formula; system; functional; remark; result
Si vacancy near the interface of HfO2/SiO2 on Si0.75Ge0.25(001) strained in-plane to Si; interface 4 (SiO2 at the lower (001) face of Si0.75Ge0.25), 4.5 Å into Si0.75Ge0.25, bonded to 1 Ge + 3 Si; HSE06; "one site in one model; includes a wider rearrangement of the stack; not converged with the cell's size; this method missed its lab check"; "transition level above valence band of Si0.75Ge0.25 (-1/-2) 0.73 eV; transition level below conduction band of Si0.75Ge0.25 (-1/-2) 0.18 eV; transition level above valence band of amorphous HfO2 (-1/-2) 4.22 eV; transition level below conduction band of amorphous HfO2 (-1/-2) 1.34 eV; transition level above valence band of amorphous SiO2 (-1/-2) 4.78 eV; transition level below conduction band of amorphous SiO2 (-1/-2) 2.69 eV"
Si vacancy near the pseudomorphic Si/Si0.75Ge0.25(001) interface; in Si0.75Ge0.25, 2.1 Å from interface 1, bonded to 4 Si atoms; r2SCAN; "one site in one model; one charge is only metastable; a nearby site is lower; a lower state of another sort isn't counted; the same calculation in HSE06 missed its lab check"; "transition level above valence band of Si0.75Ge0.25 (+2/+1) -0.21 eV; transition level above valence band of Si0.75Ge0.25 (+1/0) -0.07 eV"
a regular Si-Si bond with added F near the interface of SiO2 on Si0.75Ge0.25(001) strained to Si; 1.5 Å into the Si0.75Ge0.25 from interface 1; HSE06; "one site in one model; the passivant doesn't stay bonded at the defect; the defect moves or rebonds away from this site; its depth differs with its charge; this method missed its lab check"; "transition level above valence band of Si0.75Ge0.25 (+1/0) 0.05 eV; transition level above valence band of Si0.75Ge0.25 (0/-1) 0.70 eV"